DFT results

Q: What does PBEsol+SOC give for the (1 0 0) surface plane of Eu1 Ge3 Pt1 [I4mm, no. 107] (6.7 Å thick film)?
A: The surface energy σ is 0.93 J/m^2.

Task: estimate the optB88-vdW result for the (100) surface of Sc2AgGa2 [P4/mbm] (13.4 Å film) (remark: doubtful: it includes the strain energy of another functional's geometry).
Answer: surface energy σ 1.59 J/m^2

Task: estimate the HSE06 hybrid DFT result for the (1 0 1) surface plane of Rh1 Sb2 Ti5 [I4/mcm, no. 140] (6.9 Å thick film) (remark: doubtful: it includes the strain energy of another functional's geometry).
Answer: surface energy σ 1.68 J/m^2

Task: estimate the r²SCAN+D3(BJ)-ATM+SOC result for the (1 1 0) surface plane of Cu1 S4 Sr1 Ta1 [P21/m, no. 11] (9.2 Å thick film) (remark: doubtful: it includes the strain energy of another functional's geometry).
Answer: surface energy σ 0.46 J/m^2

Task: estimate the HSE06 hybrid DFT result for the (1 0 0) surface plane of Sb1 Y2 [P4/nmm, no. 129] (11.0 Å thick film) (remark: doubtful: it includes the strain energy of another functional's geometry).
Answer: surface energy σ 1.00 J/m^2

Q: What does r2SCAN meta-GGA give for the (11-20) surface plane of Cd3 S1 Te2 [P3m1, no. 156] (11.1 Å thick film)?
A: The surface energy σ is 0.24 J/m^2.

Task: estimate the GGA-PBEsol result for the (1 0 1) surface plane of Hf4 Ru5 Sn1 [P4/mmm, no. 123] (9.5 Å thick film).
Answer: surface energy σ 2.88 J/m^2

Task: estimate the r2SCAN meta-GGA result for the (1 0 0) surface plane of Ge1 Ir1 La1 N1 [P4/nmm, no. 129] (8.1 Å thick film).
Answer: surface energy σ 1.33 J/m^2